Calculated properties

ordered Ge0.125Si0.875 in Cm, +0.8% equibiaxial strain in (010); LDA; hole eff. mass (directional harmonic avg.): 0.198 m0